Computed values

beta-tellurium trioxide by HSE06 => calculated smallest direct gap 2.948 eV
Y3InN (space group Pm-3m, no. 221), +2.25% biaxial strain parallel to (001) by BEEF-vdW => density of states within about 0.2 eV of the Fermi level 0.447 states/eV per atom, energy relative to the unstrained cell 12.71 meV/atom, mean in-plane stress, positive in tension 3.864 GPa
CsLiSnBr4Cl2 (space group C2, no. 5) by PBEsol => transverse speed of sound in a polycrystal 1.165 km/s, elastic Debye temperature 119.1 K
monoclinic arsenic triselenide (space group P2_1/c, no. 14), uniaxial [001] strain of -3%, laterally clamped by LDA => calculated smallest direct gap 1.433 eV; vs expt.: unstrained As2Se3 (phase not stated): smallest direct gap 2.0 eV (single crystal, 300 K, optical absorption)
Ca4SeTe3 (space group Cmmm, no. 65) by TASK (remark: doubtful) => electron effective mass 0.38 electron masses
TiAuCuZn (space group F-43m, no. 216) by rMS-RPBEl => volume 15 Å³ per atom
ZnHg3Te4 (space group Amm2, no. 38) by LDA => lowest optical phonon at the zone centre (negative if imaginary) 16.14 cm⁻¹
Cs2KRbAg2P2 (space group Pm, no. 6) by SevenNet-l3i5 (machine-learned potential) => formation energy -0.3 eV per atom
TiWSSe3 (space group P3m1, no. 156) by GFN1-xTB (tight binding) (remark: doubtful: it relaxed to a cell whose proportions differ from the given one's by over 8%) => bulk modulus 52 GPa
Cs2KNaOI2 (space group Immm, no. 71) by r2SCAN => electron effective mass 0.38 electron masses
CsKPdH2 (space group I4mm) by WC => calculated smallest direct gap 1.260 eV
Ca4IrRhAg2N2 (space group I4/mmm, no. 139) by MACE-MPA-0 (machine-learned potential) => transverse speed of sound in a polycrystal 2.405 km/s, elastic Debye temperature 296.9 K
AuCu5In2 (space group I4/mmm, no. 139) by r2SCAN => density of states within about 0.2 eV of the Fermi level 0.272 states/eV per atom
Co3Ni (space group P-6m2, no. 187) by PBEsol => volume 10 Å³ per atom
TiWS2Te2 (space group P-6m2), +2% uniaxial strain along [11-20], other dimensions held by rVV10 => calculated band gap 0.0 eV
Zr2GaP (space group Cmcm, no. 63) by PET-OMat-S (machine-learned potential) (remark: without LO-TO splitting) => highest zone-center phonon 390 cm⁻¹